an Al atom dissolved interstitially in amorphous MgSiO₃ (charge +3, mean over cells' lowest sites) was studied in r2SCAN (remark: this method missed its lab check; a learned potential made the glass), where its distance from Al to its nearest atom equals 1.76 Å.

The reaction Hf(CH3COO)4* + 4 H* (on O) → Hf vacancy holding 4 H + Hf(CH3COO)4(g) at a top Hf atom (originally bonded to 6 O) on unmodified (1̄11) face of monoclinic-phase HfO₂ (1.31 nm² cell) was studied in RPBE//r2SCAN+rVV10 (remark: not checked against measurements; a state may be metastable; crowded by its periodic images; the last uptake includes an O atom's return to its site), where its desorption energy of the etch product equals 2.00 eV.

Within HISS, H_i defect in amorphous In-Zn oxide, cation ratio In:Zn = 1:2 (156-atom sample no. 6) (remark: a learned potential made the glass; the activation energy is too high, to judge by measurements; the highest saddle's energy is only estimated) is found to have a long-range migration barrier from the deepest site (charge +1) of 1.40 eV.

an orthorhombic (Pca2_1) Hf₀.₅Zr₀.₅O₂(001) ferroelectric capacitor with Mo(110) electrodes at zero bias (8 cation planes thick, ordered alloy, bcc Mo strained to fit the film, abrupt single-domain model, polarization counted from cubic fluorite, with Y in place of all the outermost cations and 1/2 O removed for each outermost cation at its top interface, at the top electrode) was studied in r2SCAN+rVV10 (remark: this method missed its lab check; includes any change in the interface's bonding), where its change in the electron barrier on polarization switching (pointing away from the electrode minus toward it) equals 2.20 eV, its change in the electron barrier on polarization switching (pointing away from the electrode minus toward it, scaled to a thick film) equals 3.04 eV and its effective screening length equals 0.246 Å.

gaseous RuO2Br2⁻ (doublet, anion of: dibromodioxoruthenium) was studied in ωB97M-V//ωB97X-D3(BJ), where its electronic energy of the quartet relative to the doublet equals 0.27 eV.

Within harmonic transition-state theory on r2SCAN+rVV10//rev-vdW-DF2, Si₃H₈* + Br* → SiH₃SiH₂SiH₂* + HBr* on the Si-terminated TiSi(210) surface (b < c < a) (remark: the same calculation in rev-vdW-DF2 missed its lab check on barriers; an adsorbate has partly split; a lower path, on which other bonds change too, may exist) is found to have a log10 of the forward rate constant in s⁻¹ (200 °C, per site at unit coverages) of -3.3, a log10 of the forward rate constant in s⁻¹ (300 °C, per site at unit coverages) of -0.3, a log10 of the forward rate constant in s⁻¹ (400 °C, per site at unit coverages) of 1.7 and a log10 of the backward rate constant in s⁻¹ (300 °C, per site at unit coverages) of 7.6.

Within PBE0-D3(BJ)/SMD//B3LYP-D4, the aqueous oxidation of the Si-Si bond of SiF-Si across the dimer of a nine-atom cage cut from Si(100) and capped with H (a cluster model of silicon) by H2O2 (3 further explicit waters, etchant at 1 mol/L, multistep oxidation) (remark: this method missed its lab check) is found to have a Gibbs energy of the reactant complex relative to the separated reactants (25 °C) of 30.6 kJ/mol, a Gibbs energy of the intermediate relative to the separated reactants (adduct, 25 °C) of 64.3 kJ/mol, a Gibbs energy of the second transition state relative to the separated reactants (Si-O forms, Si-Si breaks, O-O breaks and 2 H transfers, 25 °C) of 71.6 kJ/mol and a Gibbs energy of the product complex relative to the separated reactants (25 °C) of -461.7 kJ/mol.

Within LDA, antipolar Pbca-ZrO₂ with 6.25% of the host cations replaced by gadolinium and 1.56% of the oxygen sites left vacant to compensate (clamped to the polar phase's (001) plane at +3% biaxial strain, in its own lowest orientation, one quasi-random Zr30Gd2O63 cell) (remark: not checked against measurements) is found to have an energy relative to the polar Pca21 film of -27.8 meV per formula unit.